Calculated properties

With HSE, we obtain for a Si dangling bond (backed by two Si and one O) with added H near the interface of HfO2/SiO2 on Si(001) (0.6 Å below the upper SiO$_{2}$/Si(001) interface (interface 1), in the Si) (remark: one site in one model; a lower structure may be missing; this method missed its lab check) an energy of the passivation reaction with respect to free H$_{2}$ molecules, for a Fermi level at the center of the Si bandgap (negative values exothermic) of -1.26 eV.
Calculations on interstitial H at the B20 CoSi(001)/Ti-terminated TiN(111) interface (lowest-energy interstitial site, 1 solute per 1.15 nm², 6:15 surface-cell coincidence, twist 0°, TiN strain 1.5% and -2.4%) with r²SCAN (remark: not checked against measurements; an idealized interface, with no sites tried inside the TiN; the host has moments that may be an artifact; the interface was relaxed in a higher electronic state) yield an E$_{seg}$ relative to a bulk CoSi interstitial site (negative = bound) of -1.07 eV.